Computed values

## BN [P-6m2], sheet, 3 layers thick
LDA results
electron affinity: 1.78 eV
expt.: BN (cubic, F-43m): electron affinity -0.3 eV

## SiGe [P3m1]
SevenNet-0 (machine-learned potential) results
volume: 21.8 Å³ per atom

## 2H-WSSe, sheet, 4 layers thick
PBE+D3(BJ) results
cleavage energy: 0.68 J/m²

## Ge4SSeTe2 [Pm]
rev-vdW-DF2 results
formation energy: -0.17 eV per atom